Computed values

Calculations on InNb₅ (P4/mmm, No. 123) (+2.4% (001) biaxial strain) with HSE06 yield a softest optical mode frequency at q = 0 (negative if unstable) of 91.46 cm^-1. Calculations on Cu₂Mg₂Ba (I4/mmm, No. 139) (uniaxially strained by -0.75% along [001]) with SG4 yield a softest optical mode frequency at q = 0 (negative if unstable) of 96.35 cm^-1. With PBEsol, we obtain for epsilon-InNi (P6/mmm, No. 191) a softest optical mode frequency at q = 0 (negative if unstable) of 73.11 cm^-1, a phonon-limited in-plane resistivity ρ_ab at 300 K of 23.51 μΩ·cm, a phonon contribution to the c-axis resistivity at 300 K of 3.434 μΩ·cm, an electron-phonon coupling constant λ of 0.177 and a mean free path of electrons at 300 K of 16.93 nm. With PBEsol, we obtain for In₂AuAgZr₈ (C2/m, No. 12) (+1% (001) biaxial strain) a softest optical mode frequency at q = 0 (negative if unstable) of 71.44 cm^-1. With SevenNet-0 (machine-learned potential), we obtain for Ga₄GeAs₂Se (I4̄2m, No. 121) (constrained to the Ga₄GeSb₂Se lattice) a softest optical mode frequency at q = 0 (negative if unstable) of 78.96 cm^-1. Calculations on Bi₃GaHf₂ (P4̄m2, No. 115) with r2SCAN yield a softest optical mode frequency at q = 0 (negative if unstable) of 57.56 cm^-1. Calculations on Cu₄Pd (I4/m, No. 87) with MEAM (force field) yield a softest optical mode frequency at q = 0 (negative if unstable) of 153.9 cm^-1. With PET-MAD-S 1.6 (machine-learned potential), we obtain for LiAg3 (Pm-3m) a softest optical mode frequency at q = 0 (negative if unstable) of 77.71 cm^-1. Calculations on tungsten triselenide (Im3̄, No. 204) with PBEsol yield a softest optical mode frequency at q = 0 (negative if unstable) of 86.64 cm^-1. Calculations on OsFrF₆ (R3̄m, No. 166) with r2SCAN yield a softest optical mode frequency at q = 0 (negative if unstable) of -36.56 cm^-1. With PBEsol, we obtain for Zn₄S₃Se (Pmn2₁, No. 31) a softest optical mode frequency at q = 0 (negative if unstable) of 60.47 cm^-1. Calculations on Sc₂SiGe (Amm2, No. 38) (+2.25% [010]/[001] shear strain) with PET-OMAD-S (machine-learned potential) yield a softest optical mode frequency at q = 0 (negative if unstable) of 146.0 cm^-1. Calculations on Ni₄PdCo (P3m1, No. 156) with r2SCAN yield a softest optical mode frequency at q = 0 (negative if unstable) of 62.91 cm^-1. Calculations on monoclinic wolframite-type cupric tungstate (+1% (010) biaxial strain) with PBEsol (remark: not the ground state) yield a softest optical mode frequency at q = 0 (negative if unstable) of 96.80 cm^-1. With PBEsol, we obtain for HgCdS₂ (C2, No. 5) (-1.2% (010) biaxial strain) a softest optical mode frequency at q = 0 (negative if unstable) of 32.28 cm^-1. Calculations on Ge₃SeTe₂ (P3m1, No. 156) (+1.2% (0001) biaxial strain) with PET-OMat-S (machine-learned potential) yield a softest optical mode frequency at q = 0 (negative if unstable) of 48.60 cm^-1. Calculations on MoMg₃P₄ (Pmn2₁, No. 31) (uniaxially strained by +0.5% along [100]) with PBEsol yield a softest optical mode frequency at q = 0 (negative if unstable) of 45.91 cm^-1. With PBEsol, we obtain for FeBaO₃ (Pm3̄m, No. 221) (-0.75% (001) biaxial strain) a softest optical mode frequency at q = 0 (negative if unstable) of 168.8 cm^-1. Calculations on SnHfGe₂O₈ (C2/m, No. 12) with r2SCAN yield a softest optical mode frequency at q = 0 (negative if unstable) of 93.10 cm^-1 and an isotopically pure lattice thermal conductivity κ_pure at 300 K, averaged over x, y and z of 18.12 W/m·K. With LDA+SOC, we obtain for Sr₃BaO₄ (Pm3̄m, No. 221) ((001)-plane biaxial strain: +2%, cell clamped out of plane) a softest optical mode frequency at q = 0 (negative if unstable) of 40.66 cm^-1. Calculations on Ca2AlTaO6 (Fm-3m) with GAM yield a softest optical mode frequency at q = 0 (negative if unstable) of -190.7 cm^-1, an ε_∞ (isotropic average) of 4.269, an isotropically averaged refractive index n(λ → ∞) of 2.066 and a linear birefringence (e-ray index minus o-ray index) of 0.000. Calculations on Fr2BaSrF6 (Fm-3m) (-2% biaxial strain in the (111) plane) with HSE06 (remark: doubtful: the cell may not be fully relaxed) yield a softest optical mode frequency at q = 0 (negative if unstable) of -66.88 cm^-1. Calculations on zinc monoxide (P6₃mc, No. 186) ((112̄0)-plane biaxial strain: +1%, cell clamped out of plane) with r2SCAN yield a softest optical mode frequency at q = 0 (negative if unstable) of 30.87 cm^-1. With HSE06, we obtain for NaBiHf2O6 (Imm2) (+1% uniaxial strain along [001]) a softest optical mode frequency at q = 0 (negative if unstable) of 33.56 cm^-1.